Task: estimate the DFT (PBE) result for MgFeO2 (space group R-3m) (+1.6% biaxial strain in the (0001) plane).
Answer: density of states N(E) averaged over approximately E_F ± 0.2 eV 0.458 states/eV per atom, mean Fermi speed 2.046 10⁵ m/s, spin polarization ratio near the Fermi energy -100 % and max. atomic spin moment m_s 3.556 μB

Q: What does DFT (r2SCAN) give for InAuSb2 (space group P3m1, No. 156)?
A: The density of states N(E) averaged over approximately E_F ± 0.2 eV is 0.524 states/eV per atom and the mean Fermi speed is 6.536 10⁵ m/s.

Q: What does DFT (PBE) give for delta-Al3Pd2 (space group P-3m1, No. 164)?
A: The density of states N(E) averaged over approximately E_F ± 0.2 eV is 0.239 states/eV per atom.

Q: What does r2SCAN+rVV10 give for Pt2SSe (space group P-6m2) (on the lattice of Ni2SSe)?
A: The density of states N(E) averaged over approximately E_F ± 0.2 eV is 0.401 states/eV per atom.

Q: What does DFT (PBE) give for AlCo6InN2 (space group P4/mmm, No. 123) (on the lattice of ScCo6InN2)?
A: The density of states N(E) averaged over approximately E_F ± 0.2 eV is 0.656 states/eV per atom, the spin polarization ratio near the Fermi energy is -26.81 % and the max. atomic spin moment m_s is 0.899 μB.

Task: estimate the DFT (PBEsol) result for niggliite (PtSn).
Answer: density of states N(E) averaged over approximately E_F ± 0.2 eV 0.368 states/eV per atom and mean Fermi speed 9.965 10⁵ m/s

Q: What does LAK give for MoSnHfSe6 (space group P3m1, No. 156)?
A: The density of states N(E) averaged over approximately E_F ± 0.2 eV is 0.208 states/eV per atom.

Task: estimate the DFT (r2SCAN) result for HfSi2 (space group Fddd, No. 70) (on the lattice of VSi2).
Answer: density of states N(E) averaged over approximately E_F ± 0.2 eV 0.246 states/eV per atom

Q: What does DFT (PBEsol) give for LiZnH2 (space group P4/mmm)?
A: The density of states N(E) averaged over approximately E_F ± 0.2 eV is 0.155 states/eV per atom and the mean Fermi speed is 9.136 10⁵ m/s.

Q: What does DFT (PBE) give for PdAl2 (space group Fm-3m)?
A: The density of states N(E) averaged over approximately E_F ± 0.2 eV is 0.390 states/eV per atom, the mean Fermi speed is 10.57 10⁵ m/s, the Hill-averaged shear modulus G_H is 33.19 GPa, the VRH-averaged elastic modulus E is 90.47 GPa, the elastic tensor component C11 is 146.6 GPa and the elastic tensor component C12 is 91.50 GPa.

Task: estimate the DFT (LDA) result for MoRe3 (space group I4/mmm, No. 139).
Answer: density of states N(E) averaged over approximately E_F ± 0.2 eV 0.803 states/eV per atom and mean Fermi speed 7.067 10⁵ m/s

Q: What does optB88-vdW give for TiIrCo2 (space group P4/mmm, No. 123) (+1% biaxial strain in the (110) plane)?
A: The density of states N(E) averaged over approximately E_F ± 0.2 eV is 1.144 states/eV per atom and the mean Fermi speed is 2.937 10⁵ m/s.

Q: What does optB88-vdW give for Mn3Ir (space group P63/mmc, No. 194) (-2.25% uniaxial strain along [1-100])?
A: The density of states N(E) averaged over approximately E_F ± 0.2 eV is 1.093 states/eV per atom.

Task: estimate the rev-vdW-DF2 result for SnBiSbS4 (space group R3m) (on the lattice of SnBiSbSe4) (remark: doubtful).
Answer: density of states N(E) averaged over approximately E_F ± 0.2 eV 0.123 states/eV per atom

Task: estimate the DFT (r2SCAN) result for Li3Ag3Sn2 (space group Pmm2) (-1% biaxial strain in the (001) plane).
Answer: density of states N(E) averaged over approximately E_F ± 0.2 eV 0.253 states/eV per atom, strain energy per atom 1.110 meV atom⁻¹ and average in-plane stress (σ_xx + σ_yy)/2 (tensile > 0) -0.992 GPa

Task: estimate the DFT (PBE) result for Fe2GaN3 (space group Imm2, No. 44) (+1.2% biaxial strain in the (100) plane).
Answer: density of states N(E) averaged over approximately E_F ± 0.2 eV 0.612 states/eV per atom, strain energy per atom 3.138 meV atom⁻¹ and average in-plane stress (σ_xx + σ_yy)/2 (tensile > 0) 4.021 GPa